- CaMn2O4 marokite: DFT-HSE06 calculated smallest direct gap 3.76 eV